Computed values

1. BaAg2As2 (I4/mmm): TM density of states within about 0.4 eV of the Fermi level 0.361 states/eV per atom
2. Fe1 Ge2 Pr1 (Cmcm, #63): mBEEF density of states within about 0.4 eV of the Fermi level 1.149 states/eV per atom, spin polarisation near the Fermi level 33.25 %, largest spin moment on one atom 2.099 μB
3. Ti2Nb2C3 (C2/m): DFT-PBEsol density of states within about 0.4 eV of the Fermi level 0.390 states/eV per atom
4. Ag3 Ba4 Cu3 (P21/m, #11), periodic 2/2 multilayer: vdW-DF density of states within about 0.4 eV of the Fermi level 0.527 states/eV per atom
5. Cu3 Mo1 Ni3 Ta1 (P3m1, #156), periodic 2/2 multilayer: MS-B86bl density of states within about 0.4 eV of the Fermi level 0.961 states/eV per atom
6. Cd1 Hg1 Se2 (P4/mmm, #123), periodic 3/3 multilayer: DFT (LDA) density of states within about 0.4 eV of the Fermi level 0.420 states/eV per atom
7. Al2 C1 Ni4 Ru2 (P4/mmm, #123): DFT-HSE06 density of states within about 0.4 eV of the Fermi level 0.363 states/eV per atom
8. Ca1 La1 Se1 Te1 (P4mm, #99), periodic 4/4 multilayer: vdW-DF-cx density of states within about 0.4 eV of the Fermi level 0.398 states/eV per atom